Compound	Space group	System	Functional	Result
NaScS2	R-3m	carriers: holes	a model fitted to full electron-phonon transport (PBEsol, on bands fitted to HSE06's, with spin-orbit coupling)	maximum p-type power factor (direction-averaged, from a model fitted to full matrix elements) 4.7 μW/(cm K²)
orthorhombic LiLuNi2B8	Amm2, orthorhombic	-	r2SCAN	atomic volume 8.8 Å³ per atom